According to GAM, NaK3S2 [P-4m2] (remark: doubtful) has a hole mass (harmonic mean over directions) of 3.724 m_e. At the PET-MAD-S 1.6 (machine-learned potential) level, GaB2NSb2 [P3m1] shows a bulk modulus of 102 GPa.